Computed values

| crystal | symmetry | system | functional | remark | result |
|---|---|---|---|---|---|
| Ca2NiCu(11-20) slab | R3m | 6.1 Å film | mBEEF | - | density of states within about 0.2 eV of the Fermi level 0.700 states/eV per atom |
| spinel magnesium indium selenide | - | neutral selenium interstitial (Se_i), 28-atom cell, from the pure elements | MACE-MPA-0 (machine-learned potential) | - | defect formation energy 1.1 eV |
| Ni7Al3 | C2/m | - | r²SCAN | - | shortest distance between two atoms 2.394 Å |
| Sc6Pd4CuAg | I4/mmm | - | GGA-PBEsol | - | density of states within about 0.4 eV of the Fermi level 0.760 states/eV per atom; energy of mixing from Sc3Pd2Cu and Sc3Pd2Ag in the P4/mmm structure 6.092 meV/atom |
| In3AlAs3Sb | Pmm2 | neutral aluminum on the antimony site (Al_Sb), 32-atom cell | r²SCAN | doubtful: the moment doesn't fit the electron count, so bands are partly filled on this k-mesh | net spin moment of the cell 1.516 μB; largest spin moment on one atom 0.234 μB |
| ordered Zr2Ga0.5Al0.5 | P4/mcc | tin dopant on a gallium site (Sn_Ga), 1 in 4 | HSE06 | - | density of states within about 0.4 eV of the Fermi level 0.780 states/eV per atom |
| NiCu2Al2 | R3m | - | HSE06 | - | density of states within about 0.4 eV of the Fermi level 0.326 states/eV per atom |
| Mg2Pt9Ga | P4/mmm | neutral magnesium-site vacancy (V_Mg), 24-atom cell | OFR2 | - | density of states within about 0.4 eV of the Fermi level 0.776 states/eV per atom |
| L12 Fe3Ni(111) slab | - | 8.0 Å film | WC | doubtful: it includes the strain energy of another functional's geometry | surface energy 2.6 J/m² |
| BaSI(010) slab | C2/m | 12.7 Å film | r²SCAN | - | theoretical smallest direct gap 1.843 eV |
| IrCoCuAl | - | (110)-oriented slab, about 8 Å thick | PBEsol+DMFT | - | theoretical band gap 0.0 eV |
| Mn3ReO6(010) slab | P2_1/c | 7.8 Å film | r²SCAN+rVV10 | not the ground state; doubtful | density of states within about 0.2 eV of the Fermi level 0.194 states/eV per atom; spin polarisation near the Fermi level -93.58 % |
| InGa2Al4N7 | R3m | carbon dopant on a nitrogen site (C_N) (site 5 of 7), 1 in 21 | LDA | doubtful: the moment doesn't fit the electron count, so bands are partly filled on this k-mesh | theoretical widest gap near the Fermi level 0.842 eV; theoretical gap between filled and empty levels 0.000 eV |
| Pb4SnS3Se2 | Imm2 | silver dopant on a lead site (Ag_Pb) (site 4 of 4), 1 in 12 | MS1 | doubtful: it includes the strain energy of another functional's geometry | substitution energy 1.3 eV |
| InGa3Al4N6P2 | Cm | - | r²SCAN | - | energy of formation -0.7 eV per atom |
| Mg3Pd12Al | P4/mmm | neutral palladium-site vacancy (V_Pd) (site 4 of 5), 32-atom cell | r²SCAN-L | - | density of states within about 0.4 eV of the Fermi level 0.778 states/eV per atom |